| compound | symmetry | method | average volume per atom [Å³ per atom] |
|---|---|---|---|
| CuLu$_{3}$S$_{3}$Te$_{2}$ | P-62m, no. 189 | PET-OMAD-S (machine-learned potential) | 35.0 |
| Cs$_{2}$TeCl$_{3}$I$_{3}$ | R3m, no. 160 | PBEsol | 39.0 |